Calculated properties

| crystal | space group | functional | result |
|---|---|---|---|
| Hg$_{3}$CuRb$_{4}$F$_{12}$ | I4/mmm | r²SCAN | ΔE to next VB (same spin) 0.49 eV |
| C$_{32}$H$_{26}$CoF$_{6}$N$_{2}$O$_{6}$ | P$\bar{1}$ | r²SCAN+rVV10 | ΔE to next VB (same spin) 0.26 eV; energy spacing ΔE between the α- and β-spin valence-band tops 0.36 eV |
| Ce(H$_{2}$PO$_{2}$)$_{3}$·H$_{2}$O | P$\bar{1}$ | r²SCAN+rVV10 | ΔE to next VB (same spin) 0.00 eV |
| MnCs$_{2}$ICl$_{6}$ | I4/mmm | r²SCAN+U+rVV10 | ΔE to next VB (same spin) 0.00 eV |
| RuLaO4F | C2/m, No. 12 | r²SCAN | ΔE to next VB (same spin) 0.09 eV |
| TaMnO$_{5}$ | Pnma | r²SCAN+U | ΔE to next VB (same spin) 0.00 eV |
| ReHCl$_{6}$ | P$\bar{1}$ | r²SCAN+rVV10 | ΔE to next VB (same spin) 0.02 eV |
| Hf$_{3}$MnK$_{2}$S$_{8}$ | R3m | r²SCAN+rVV10 | ΔE to next VB (same spin) 0.21 eV |
| NpPr$_{2}$O$_{6}$ | Pnnm | r²SCAN | ΔE to next VB (same spin) 0.00 eV; energy spacing ΔE between the α- and β-spin valence-band tops 0.73 eV |
| C28H26CuN4O10 | P-1 | r²SCAN+rVV10 | ΔE to next VB (same spin) 0.92 eV; energy spacing ΔE between the α- and β-spin valence-band tops 0.13 eV |
| ilmenite-type SnMnO$_{3}$ | R$\bar{3}$ | r²SCAN+U | ΔE to next VB (same spin) 0.00 eV |
| RbPb2PuO6 | R3 | r²SCAN | ΔE to next VB (same spin) 0.07 eV |
| Rb2Np2O7 | Imma | r²SCAN | ΔE to next VB (same spin) 0.00 eV; energy spacing ΔE between the α- and β-spin valence-band tops 0.14 eV |
| Cu$_{2}$Sr$_{2}$TeO$_{6}$Br$_{2}$ | P2$_{1}$/c | r²SCAN | ΔE to next VB (same spin) 0.00 eV |
| FeLi$_{4}$SbPo$_{2}$O$_{12}$ | P1 | r²SCAN | ΔE to next VB (same spin) 0.19 eV |
| CrErTeO$_{6}$ | P$\bar{3}$1c | r²SCAN+U | ΔE to next VB (same spin) 0.00 eV |
| MnCrV4O12 | P1 | r²SCAN+U | ΔE to next VB (same spin) 1.04 eV |
| CuSeF$_{6}$ | P$\bar{1}$ | r²SCAN | ΔE to next VB (same spin) 0.46 eV |
| V$_{3}$CoO$_{8}$ | Iba2 | r²SCAN+U | ΔE to next VB (same spin) 0.03 eV |
| LiMnIn2Cl5 | Cmc21 | r²SCAN+U+rVV10 | ΔE to next VB (same spin) 0.38 eV |
| OsCuAcO$_{6}$ | P1 | r²SCAN | ΔE to next VB (same spin) 0.01 eV |
| TlMnSe$_{2}$O$_{8}$ | C2/m | r²SCAN | ΔE to next VB (same spin) 0.98 eV |
| AgGdRaSe$_{3}$ | Cmcm | r²SCAN+rVV10 | ΔE to next VB (same spin) 0.00 eV |
| MnSmSbO | P4/nmm | r²SCAN | ΔE to next VB (same spin) 0.00 eV |